{"formula": "Y₂CuGa", "sg": "#123", "case": "gallium-site mercury (Hg_{Ga}), substitution level 1/8", "xc": "r²SCAN", "density of states within about 0.4 eV of the Fermi level [states/eV per atom]": 0.635}
{"formula": "Sc₂RhIn₈", "sg": "#123", "xc": "r²SCAN", "lattice constant a [Å]": 4.538, "lattice constant c [Å]": 11.81}
{"formula": "Ti3FeRh2", "sg": "P4/mmm", "case": "(101) surface, 11.2 Å film", "xc": "GGA-PBEsol", "surface energy [J/m²]": 2.62}
{"formula": "LiAgC2", "sg": "P-6m2", "case": "(11-20) surface, 9.4 Å film", "xc": "optB88-vdW", "calculated smallest direct gap [eV]": 1.956}
{"formula": "ScZr₂In₃", "sg": "#65", "xc": "GGA-PBEsol", "density of states within about 0.2 eV of the Fermi level [states/eV per atom]": 0.779}
{"formula": "CoPtGe₄", "sg": "#166", "case": "(112̄0)-oriented surface, 6.1 Å thick layer", "xc": "GGA-PBEsol", "density of states within about 0.2 eV of the Fermi level [states/eV per atom]": 0.639}
{"formula": "Sc4Rh2CuZn", "sg": "R-3m", "xc": "r²SCAN", "formation energy [eV per atom]": -0.70}
{"formula": "V₄In₂CN", "sg": "#164", "case": "carbon-site phosphorus (P_{C}), substitution level 1/4", "xc": "PBEsol+DMFT", "largest lasting moment of a d shell in the paramagnet [μB]": 0.289, "largest instantaneous moment of a d shell [μB]": 1.856}